GeSi3C3Sn in Amm2, (010) surface, 6.9 Å film
functional: r2SCAN+SOC
calculated electronic band gap: 0.0 eV

BaBiCu(110) surface in I4_1md, 10.0 Å thick layer
functional: HSE06 hybrid DFT
calculated electronic band gap: 0.8 eV

SrBe2N2 in I4/mcm, (101) surface, 8.9 Å film
functional: optB86b-vdW
calculated electronic band gap: 1.6 eV

ZrGe3 in Cmcm, (001) surface, 11.5 Å film
functional: r2SCAN meta-GGA
calculated electronic band gap: 0.0 eV

CdSeTeZn in Cc
functional: HISS
calculated electronic band gap: 2.1 eV

Heusler AlCo2Ta
functional: HISS
calculated electronic band gap: 0.0 eV

Pb3Yb, (111)-cut slab, thickness ~8 Å, Pd replacing the outermost Pb atoms
functional: HISS
calculated electronic band gap: 0.0 eV

Ge2Pt5(001) surface in C2/c, 11.1 Å thick layer
functional: DFT (PBEsol)
calculated electronic band gap: 0.0 eV

As3SbSn2Zn2 in P1
functional: B1WC
calculated electronic band gap: 0.5 eV

Cl4HNa5 in R-3m
functional: r2SCAN meta-GGA
calculated electronic band gap: 4.7 eV

RuInO4, (001) film, about 8 Å thick (on the ordered crystal's own axes)
functional: HSE06 hybrid DFT
remark: not the ground state; doubtful
calculated electronic band gap: 1.6 eV

H3RbSi(110) surface in P2_1/m, 14.0 Å thick layer
functional: PBEsol+D3(BJ)
calculated electronic band gap: 2.2 eV

AuSbSn3 in P2_1/c
functional: HSE06 hybrid DFT
calculated electronic band gap: 0.0 eV

BaCaSn(001) surface in Pnma, 14.3 Å thick layer
functional: DFT (PBEsol)
calculated electronic band gap: 0.4 eV

Ca6NiSb2 in P-62m, (10-10) surface, 21.4 Å film
functional: DFT (PBEsol)
calculated electronic band gap: 0.0 eV

CN3Nb2Ti2(010) surface in C2/m, 7.6 Å thick layer
functional: r2SCAN+SOC
calculated electronic band gap: 0.0 eV